Calculated properties

With DFT-r2SCAN, we obtain for WO2 (tungsten dioxide) [P21/c, monoclinic] (remark: doubtful: it includes the strain energy of another functional's geometry) an enthalpy of formation of -1.8 eV per atom. In experiments on it, the formation enthalpy is -589.5 kJ/mol, or -2.037 eV/atom (monoclinic, 298 K).

Calculations on IrNiGe4 [I4/mcm] with DFT-PBE yield a lattice constant a of 5.958 Å and a c lattice constant of 10.64 Å.

With PBE+D3, we obtain for BeCd2ZnSe4 [Pm, monoclinic] (+0.75% biaxial strain in the (100) plane) a calculated band gap Eg of 0.9 eV.

With DFT-PBEsol, we obtain for IrCu7 [P4/mmm] (+1.5% uniaxial strain along [110], other dimensions held) an average distance from each atom to its closest neighbor of 2.542 Å, a minimum first-shell distance around Ir of 2.567 Å and a longest center-to-vertex distance in the Ir coordination polyhedron of 2.605 Å.

With HSE06@PBE, we obtain for LuAgS2 [I41/amd] (+1.6% biaxial strain in the (100) plane, other dimensions held) a calculated band gap Eg of 1.8 eV.